Computed values

crystal; system; method; remark; result
gas-phase reaction MoO2Br2 + SiH(OSiH3)3 → MoH(O)2Br + SiBr(OSiH3)3; "second reactant: a molecular model of a hydride; surface modeled: silica"; CCSD(T)//ωB97X-D3(BJ); not checked against measurements; enthalpy of reaction at 298 K 38.4 kJ/mol
the gas-phase ligand exchange RuF5 + Zn(C2H5)2 → Ru(C2H5)F4 + Zn(C2H5)F; -; PW6B95-D3(BJ)//ωB97X-D3(BJ); not checked against measurements; enthalpy of reaction at 298 K -245.9 kJ/mol
gas-phase reaction NbI4 → NbI3 + I; -; PBE0-D3(BJ); not checked against measurements; "reaction enthalpy at 298 K 273.1 kJ/mol; ΔS at 298 K and 1 bar 149 J/(mol K)"
homogeneous gas reaction MoO2Cl2 + H2O → MoO(OH)2Cl2 (addition route); -; PW6B95-D3(BJ)//ωB97X-D3(BJ); not checked against measurements; enthalpy of reaction at 298 K 3.7 kJ/mol
protolytic cleavage of a ligand from Al(CH3)3 by CH3CH(CH3)OH yielding Al(CH3CH(CH3)O)(CH3)2 and CH4 in the gas phase; -; r²SCAN-D4//ωB97X-D3(BJ); -; enthalpy of reaction at 298 K -150.7 kJ/mol
the gas-phase reaction Ge(nBu)Cl3 → GeHCl3 + C4H8; C4H8: 1-butene; PBE0-D3(BJ); not checked against measurements; "reaction enthalpy at 298 K 145.5 kJ/mol; reaction entropy change at 298 K, 1 bar 165 J/(mol K)"
gas-phase reaction MoOCl → MoO + Cl; -; ωB97M-V//PBE0-D3(BJ); -; reaction enthalpy at 298 K 466.8 kJ/mol
gas-phase ligand exchange Ru(C2H5)Cp(CO)2 + AlH3 → RuH(C2H5)(CO)2 + AlH2Cp; -; ωB97M-V//ωB97X-D3(BJ) (ωB97X-V for some structures); not checked against measurements; "enthalpy of reaction at 298 K 101.5 kJ/mol; reaction Gibbs free energy (T = 100 °C, p = 1 bar) 84.1 kJ/mol; reaction Gibbs free energy (T = 200 °C, p = 1 bar) 79.2 kJ/mol; reaction Gibbs free energy (T = 300 °C, p = 1 bar) 74.3 kJ/mol; reaction Gibbs free energy (T = 400 °C, p = 1 bar) 69.3 kJ/mol"